First-principles data

| formula | space group | case | theory | remark | result |
|---|---|---|---|---|---|
| Ta6Co7 mu phase | - | (10-11) surface plane, 8.2 Å thin film | HSE | - | near-Fermi-level density of states (DOS, window half-width ≈ 0.2 eV) 0.663 states/eV per atom |
| Cr3Pd7 | C2/m | (110) surface plane, 14.9 Å thin film | r²SCAN | not the ground state | near-Fermi-level density of states (DOS, window half-width ≈ 0.2 eV) 0.989 states/eV per atom; spin polarisation of the electronic states near the Fermi level 67.29 %; maximum local spin moment 3.751 μ_B |
| ilmenite-type zinc metasilicate | - | - | DFT-LDA | - | theoretical largest eigenvalue gap in the neighborhood of the Fermi level 4.126 eV; theoretical energy gap between occupied and unoccupied states 4.126 eV |
| Sc3ZnN | R-3c | (10-10) surface, 3.5 Å film | HISS | - | theoretical band gap 0.00 eV |
| SrHfO3 | Pnma | P substituting for O (site 1 of 2), 1 in 24 | HSE | - | cell parameter a 5.783 Å; b-axis lattice constant 8.470 Å; c-axis lattice parameter 5.777 Å; average nearest-neighbor distance at the 2-coordinate dopant site 2.468 Å; atomic volume change ΔΩ/Ω0 3.660 % |
| Al6BAs7 | R3m | Ga_B defect, 1 out of 4 | GGA-PBEsol | - | substitution energy E_sub -2.29 eV |
| MoPd12 | Im-3 | - | MEAM (force field) | - | lowest ω_opt(Γ) (< 0 if imaginary) 54.64 1/cm |
| RbAg2AuSe2 | C2/m | - | SG4 | - | compression modulus 12 GPa |